Computed values

transition-state theory on r2SCAN+rVV10 gives bis(cyclopentadienyl)dimethylhafnium adsorbed on a full inhibitor layer of 3-hexyne (bound by hexyne → C6H9* + ½ H2; 3.2 per nm²) on Ru(0001) (clean surface) (A = 1.57 nm², P = 10 Pa) (remark: not checked against measurements; with estimated vibrations) a log10 of the equilibrium site occupancy (fraction of sites) by the intact molecule at 250 °C, neglecting reactions of -8.2.

rev-vdW-DF2//r2SCAN+rVV10 gives the reaction Mo(CO)2(NO)* + H2 → Mo(CO)(NO)(H2)* + CO on TiN(111), with a full layer of O in the places of the next N, and H on one O in three, carrying the product of O-H* + Mo(MeCp)(CO)2(NO) → O-Mo(CO)2(NO)* + MeCpH (0.93 nm² cell) (remark: not checked against measurements) a reaction energy from the separated reactants to the adsorbed products of 1.02 eV, a ΔE_rxn (separated reactants → separated products) of 1.23 eV and a desorption energy of the gaseous by-product of 0.20 eV.

transition-state theory on rev-vdW-DF2//r2SCAN+rVV10 gives the reaction HfCl4 → HfCl3* + Cl* on monoclinic HfO2(001) (aminated, bridging NH2: 3.8 nm⁻², bridging OH: 3.8 nm⁻²) (A = 1.06 nm², P = 10 Pa) (remark: this method missed its lab check on sticking probabilities; a lower path may exist; the slab has a lower form; with estimated vibrations) a log10(k/s⁻¹) from the adsorbed state at 250 °C of -2.8.

transition-state theory on optB88-vdW//r2SCAN+rVV10 predicts that the reaction [C6H5N]H* + Ta(NMe2)5 → [C6H5N]Ta(NMe2)4* + HNMe2 (Ta(NMe2)5 = pentakis(dimethylamido)tantalum) at a full inhibitor layer of aniline (bound by aniline → C6H6N* + ½ H2; 2.7 per nm²) on bare W(110) (1.48 nm² cell, gas at 10 Pa) (remark: not checked against measurements; with estimated vibrations) has a log10 of the net rate per site in s⁻¹ at 150 °C, for this reaction in the absence of competing ones of -12.9, a log10 of the net rate per site in s⁻¹ at 250 °C, for this reaction in the absence of competing ones of -11.6 and a log10 of the net rate per site in s⁻¹ at 350 °C, for this reaction in the absence of competing ones of -10.8.

rev-vdW-DF2//r2SCAN+rVV10 predicts that the reaction [C4H9S]* + Si(OH)(OtBu)3 → OH* + [C4H9S]Si(OtBu)3 (Si(OH)(OtBu)3 = tris(tert-butoxy)(hydroxy)silane) at a full inhibitor layer of butanethiol (bound by BuSH → C4H9S* + ½ H2; 5.9 per nm²), less one molecule per cell, on Mo(110) (clean surface) (A = 1.54 nm² per cell) (remark: not checked against measurements; a surface atom is drawn up, over an unknown barrier; from a constrained structure, not a true saddle) has an ETS relative to the separated reactants of 7.26 eV and an activation barrier from the adsorbed state of 7.95 eV.

transition-state theory on r2SCAN+rVV10 predicts that the reaction Ru(PhEt)(Et-chd·H)* + H2 → RuH(PhEt)* + Et-chd·H2 on β-Si3N4(0001) with 6.0 OH and 6.0 NH per nm², carrying the product of O-H* + Ru(PhEt)(Et-chd) → O-Ru(PhEt)(Et-chd·H)* (A = 1.50 nm², P = 10 Pa) (remark: not checked against measurements; a lower path may exist; the slab has a lower form) has a log10 of the net rate per site in s⁻¹ at 150 °C, for this reaction in the absence of competing ones of -6.2, a log10 of the net rate per site in s⁻¹ at 250 °C, for this reaction in the absence of competing ones of -4.5, a log10 of the net rate per site in s⁻¹ at 350 °C, for this reaction in the absence of competing ones of -3.3 and a log10 of the net rate per site in s⁻¹ at 450 °C, for this reaction in the absence of competing ones of -2.4.

transition-state theory on rev-vdW-DF2//r2SCAN+rVV10 predicts that the reaction Ru(EtCp)(dmpd) → C14H19Ru* + H* (by C-H scission; Ru(EtCp)(dmpd) = (2,4-dimethylpentadienyl)(ethylcyclopentadienyl)ruthenium) on W native oxide, modeled as a-WO3 with 4.1 OH/nm² (A = 1.46 nm², P = 10 Pa) (remark: this method missed its lab check on sticking probabilities; an upper limit; from a constrained structure, not a true saddle; one patch of a glass that a learned potential made; with estimated vibrations) has a log10(k/s⁻¹) from the adsorbed state at 250 °C of -6.8.

RPBE//r2SCAN+rVV10 gives the reaction RuCp2 → C10H9Ru* + H* (by C-H scission; RuCp2 = bis(cyclopentadienyl)ruthenium) on Ir(111) (clean surface) (A = 1.02 nm² per cell) (remark: not checked against measurements) a reaction energy to the adsorbed products relative to the separated reactants (annealed surface) of 0.55 eV.

transition-state theory on r2SCAN+rVV10 gives the reaction Ru(tmm)(CO)3 → Ru(tmm)(CO)2* + CO (Ru(tmm)(CO)3 = tricarbonyl(trimethylenemethane)ruthenium) at a full inhibitor layer of butylphosphonic acid (bound by BuPO3H2 → PC4H10O3* + H*; 2.8 per nm²) on wurtzite-structure (B4) CoO(0001) with 5.7 bridging OH per nm², standing in for the native oxide of cobalt (A = 1.40 nm², P = 10 Pa) (remark: not checked against measurements; a product has no bond to the surface, and might desorb; with estimated vibrations) a log10 of the net rate per site in s⁻¹ at 150 °C, for this reaction in the absence of competing ones of -22.8, a log10 of the net rate per site in s⁻¹ at 250 °C, for this reaction in the absence of competing ones of -18.6 and a log10 of the net rate per site in s⁻¹ at 350 °C, for this reaction in the absence of competing ones of -15.7.

r2SCAN+rVV10 gives the reaction O-[C3H9Si]* + GaMe3 → O-GaMe2* + [C3H9Si]Me (GaMe3 = trimethylgallium) at a full inhibitor layer of (dimethylamino)trimethylsilane (bound by SiMe3(NMe2) + H* → SiC3H9* + C2H7N; 2.8 per nm²) on amorphous SiO2 surface bearing 4.1 OH groups per nm² (A = 1.45 nm² per cell) (remark: not checked against measurements; one patch of a glass that a learned potential made; the slab has a lower form) an ETS relative to the separated reactants of 1.57 eV, an activation barrier from the adsorbed state of 2.09 eV, a reaction energy from the separated reactants to the adsorbed products of -0.14 eV and a ΔE_rxn (separated reactants → separated products) of 0.26 eV.

transition-state theory on r2SCAN+rVV10 predicts that the reaction C12H28NSi* + H2O → SiMe2(nOct)(NMe2) + OH* at a full inhibitor layer of (dimethylamino)dimethyl(octyl)silane (bound by SiMe2(nOct)(NMe2) → SiC12H28N* + ½ H2; 1.3 per nm²) on Cu(111) (clean surface) (A = 1.48 nm², P = 10 Pa) (remark: this method missed its lab check on layers' densities and losses) has an Arrhenius desorption energy E_des of the gaseous product, T = 250 °C of 1.66 eV, a log10 of the frequency factor for desorption of the gaseous product in s⁻¹ at 250 °C of 19.5 and a log10 of the first-order rate constant for desorption of the gaseous product in s⁻¹ at 250 °C of 3.6.

transition-state theory on r2SCAN+rVV10 gives the reaction [C2H3O2]* + MoCl5 → Cl* + [C2H3O2]MoCl4* at a full inhibitor layer of acetic acid (bound by AcOH + OH* → C2H3O2* + H2O; 4.1 per nm²), less one molecule per cell, on a-MoO3 with 4.1 OH/nm² (Mo native oxide model) (A = 1.46 nm², P = 10 Pa) (remark: not checked against measurements; an unconfirmed saddle; one patch of a glass that a learned potential made; the reference layer relaxed to a lower form; with estimated vibrations) a log10 A (s⁻¹), reaction from the adsorbed state, 400 °C of 13.2 and a log10(k/s⁻¹) from the adsorbed state at 400 °C of 2.5.

transition-state theory on optB88-vdW//r2SCAN+rVV10 gives bis(acetylacetonato)dioxomolybdenum adsorbed on a full inhibitor layer of bis(dimethylamino)dimethylsilane (bound by SiMe2(NMe2)2 + H* → SiC4H12N* + C2H7N; 1.8 per nm²), less one molecule per cell, on amorphous Al2O3 surface bearing 7.2 OH groups per nm² (A = 1.11 nm², P = 10 Pa) (remark: not checked against measurements; crowded by its periodic images; one patch of a glass that a learned potential made; the slab has a lower form; with estimated vibrations) a log10 of the equilibrium site occupancy (fraction of sites) by the intact molecule at 250 °C, neglecting reactions of 0.0.

transition-state theory on optB88-vdW//r2SCAN+rVV10 gives the reaction Ru(dmbd)(CO)3 → Ru(dmbd)(CO)2* + CO* (Ru(dmbd)(CO)3 = tricarbonyl(2,3-dimethylbutadiene)ruthenium) on clean (110) surface of NiAl (A = 0.92 nm², P = 10 Pa) (remark: r2SCAN+rVV10 missed its lab check on sticking probabilities; a higher saddle may lie on the way; the adsorbed molecule has a nearly broken bond; the product can fall back, so it assumes a further step that takes 1 s) a log10 of the net rate per site in s⁻¹ at 150 °C, for this reaction in the absence of competing ones of 4.2, a log10 of the net rate per site in s⁻¹ at 250 °C, for this reaction in the absence of competing ones of 2.0, a log10 of the net rate per site in s⁻¹ at 350 °C, for this reaction in the absence of competing ones of -1.0 and a log10 of the net rate per site in s⁻¹ at 450 °C, for this reaction in the absence of competing ones of -3.1.